Calculated properties

Compound; Case; Method; Remark; Result
Al(CH3)F2(ads) → Al(CH3)F(ads) + F(ads) on the Ru(0001) surface; -; harmonic transition-state theory on r2SCAN+rVV10//rev-vdW-DF2; the same calculation in rev-vdW-DF2 missed its lab check on barriers; "200 °C forward rate constant, log10(k/s⁻¹) 2.9; 300 °C forward rate constant, log10(k/s⁻¹) 4.8; 400 °C forward rate constant, log10(k/s⁻¹) 6.1; log₁₀(k_−1/s⁻¹), reverse step, per site with θ = 1 for each reacting adsorbate, T = 300 °C 10.5; log10 of the probability of reaction per surface impingement from the gas at 300 °C 0.0"
the reaction BCl3* → BCl2* + Cl* on Mo(321) precovered with 23.4 B per nm²; 1.11 nm² cell; harmonic transition-state theory on RPBE//rev-vdW-DF2; "the surface itself rearranges; the layer rearranges into a lower form than its reference; an adsorbed state may be short-lived; the layer has a lower arrangement that the search missed; the saddle has no imaginary mode on a rigid slab; counts from the reactant's rearranged layer; the reactant is unbound in this method, so this means little"; "200 °C forward rate constant, log10(k/s⁻¹) 12.1; 300 °C forward rate constant, log10(k/s⁻¹) 12.2; 400 °C forward rate constant, log10(k/s⁻¹) 12.2"